Computed values

* surface reaction MoCl₅* + SiI₃* → MoCl₄* + SiClI₃* on an Mo/Si-terminated (110) slab of tetragonal MoSi₂: rev-vdW-DF2 Mo–Cl distance in the transition state, breaking bond 3.44 angstrom, transition-state Cl–Si distance for the bond being formed 2.64 angstrom, absolute value of the transition-state imaginary frequency, frozen slab 66 cm^-1, q_Bader(ads) at the TS -1.58 e, ZPE correction to E_a,fwd -0.01 eV